bare W(110), surface W atom (bonded to 10 W, and to 2 C and N of the adsorbate; level with the adsorbate-free surface's top heavy atom) beside intact adsorbed imidazole, coverage 0.88 per nm²
functional: PBEsol ΔSCF on r2SCAN+rVV10 geometries
remark: its lab check passed, but had no case like this
E$_{B}$(W 4f7/2) (E$_{F}$ = 0, calibrated to one experimental line): 31.14 eV
W 4f7/2 core-level shift with respect to the substrate line: -0.25 eV